Calculated properties

With r2SCAN, we obtain for PbPdSe2O6 (space group No. 15) (constrained to the BaPdSe2O6 lattice) a reciprocal of the direction-averaged inverse hole effective mass of 1.829 m0.

Calculations on pseudobrookite Sc2TiO5 ((001) plane strained biaxially by +2.4%) with r2SCAN (remark: doubtful) yield a reciprocal of the direction-averaged inverse hole effective mass of 1.499 m0.

With PBEsol, we obtain for Rb3NaAu2Sb2 (space group No. 6) (constrained to the K3NaAu2Sb2 lattice) (remark: doubtful) a reciprocal of the direction-averaged inverse hole effective mass of 1.308 m0.

Calculations on Ag4TeO4S (space group No. 198) (at p = 5 GPa) with PBEsol yield a reciprocal of the direction-averaged inverse hole effective mass of 4.563 m0.

Calculations on Lu3Ga2Al2N7 (space group No. 160) with BEEF-vdW yield a reciprocal of the direction-averaged inverse hole effective mass of 0.413 m0.

Calculations on Ba2SiSSe3 (space group P21/m) with HSE06 (remark: doubtful) yield a reciprocal of the direction-averaged inverse hole effective mass of 0.514 m0.

Calculations on HgPbZn2S3Se (space group No. 8) (constrained to the CdHgZn2S3Se lattice) with PBEsol (remark: doubtful: the gap is so narrow that the bands may be inverted) yield a reciprocal of the direction-averaged inverse hole effective mass of 0.913 m0.

With optB88-vdW, we obtain for Cu2GaAlO4 (space group P-3m1) (+0.8% biaxial strain in the (0001) plane) (remark: doubtful) a reciprocal of the direction-averaged inverse hole effective mass of 4.135 m0.